DFT results

## SrHOI in P63mc
DFT-PBEsol results
bulk modulus: 34 GPa

## Ti2Ru3Ni intermetallic in R-3m
DFT (LDA) results
formation energy: -0.22 eV per atom